First-principles data

rubidium cesium iridium chloride (Rb2CsIrCl6) in I4/m by PET-MAD-S 1.6 (machine-learned potential) (remark: without LO-TO splitting) → highest optical phonon frequency at Γ 329 cm^-1